compound  symmetry  case  functional  result
Ca3MoO6  P21/c  (001) surface  r²SCAN  specific surface energy 1.0 J/m^2
magnesium iridium oxide MgIrO4  P2/c  -  r²SCAN  cell volume per atom 11 Å³ per atom